Task: estimate the rev-vdW-DF2 result for interstitial H in the subsurface of Sc-terminated ScSi(010) (axes c < a < b, 1.7 H atoms/nm², most stable site 2.15 to 4.3 Å deep).
Answer: H vibrational frequency (lowest of three modes, frozen lattice) 801 1/cm, wavenumber ν̃ of the second highest of three localised hydrogen vibrations in a static lattice 846 1/cm and H local vibrational mode (LVM) frequency, highest of three, host frozen 867 1/cm

Q: What does rev-vdW-DF2 give for the transition state for diffusion of H into the Si-terminated C54-TiSi2(111) surface (axes a < b < c, the most weakly bound atom of an adsorbed layer of 10.3 H atoms/nm² (7 per cell), with the others left on the surface, between its most stable site up to 2.15 Å deep and that 2.15 to 4.3 Å deep) (remark: the clean surface is partly reconstructed; the layer reconstructs the surface, and other reconstructions may be lower)?
A: The lower of the two H vibrational frequencies perpendicular to the path (host atoms fixed) is 1145 1/cm and the frozen-host vibration frequency of the hydrogen atom for the harder of its two modes transverse to the path is 1772 1/cm.

Q: What does rev-vdW-DF2 give for the transition state for diffusion of H into the W(110) surface (1.8 H atoms/nm², between its most stable site on the surface and that up to 2.15 Å deep)?
A: The lower of the two H vibrational frequencies perpendicular to the path (host atoms fixed) is 1563 1/cm and the frozen-host vibration frequency of the hydrogen atom for the harder of its two modes transverse to the path is 1791 1/cm.

Task: estimate the rev-vdW-DF2 result for the transition state for diffusion of H into the stepped Mo(321) surface (H at 1.8 at./nm², between its strongest binding sites 0 to 2.15 Å and 2.15 to 4.3 Å under the surface).
Answer: lower of the two H vibrational frequencies perpendicular to the path (host atoms fixed) 1279 1/cm and frozen-host vibration frequency of the hydrogen atom for the harder of its two modes transverse to the path 1992 1/cm

Task: estimate the rev-vdW-DF2 result for H at a subsurface interstitial site of Si-terminated tetragonal WSi₂(112) (energetically most favourable site up to 2.15 Å into the slab, at 1.2 H atoms per square nanometre).
Answer: H vibrational frequency (lowest of three modes, frozen lattice) 498 1/cm, wavenumber ν̃ of the second highest of three localised hydrogen vibrations in a static lattice 1043 1/cm and H local vibrational mode (LVM) frequency, highest of three, host frozen 1552 1/cm

Q: What does rev-vdW-DF2 give for the transition state for H diffusion into Cu(110) (θ_H = 1.8 atoms/nm², between the lowest surface minimum and the lowest subsurface minimum at depth ≤ 2.15 Å)?
A: The lower of the two H vibrational frequencies perpendicular to the path (host atoms fixed) is 1330 1/cm and the frozen-host vibration frequency of the hydrogen atom for the harder of its two modes transverse to the path is 1395 1/cm.

Task: estimate the DFT (r2SCAN) result for an extra H atom in amorphous Ir45Ta55 (in one cell, at the most stable site, with nearby atoms Ta 1.90, Ta 1.96, Ta 2.09, Ta 2.11 Å away) (remark: a learned potential made the glass).
Answer: H vibrational frequency (frozen host, lowest of three modes) 894 1/cm, frozen-host H vibrational frequency ν_2 (second of three in ascending order) 1109 1/cm and ν_max of the three H modes (host fixed) 1389 1/cm

Task: estimate the rev-vdW-DF2 result for hydrogen interstitial in the subsurface region of Rh(111) (energetically most favourable site up to 2.15 Å into the slab, at 1.8 H atoms per square nanometre).
Answer: H vibrational frequency (lowest of three modes, frozen lattice) 614 1/cm, wavenumber ν̃ of the second highest of three localised hydrogen vibrations in a static lattice 948 1/cm and H local vibrational mode (LVM) frequency, highest of three, host frozen 951 1/cm